Simulation summary

At the HSE06 level, C on the O site (C_{O}) in Si2N2O glass (mean over sites) (remark: this method failed its lab check in oxides; a learned potential made the glass) shows an effective correlation energy U (charge +1) of 0.90 eV, an effective correlation energy U (charge 0) of 0.67 eV and an effective correlation energy U (charge -1) of 0.89 eV.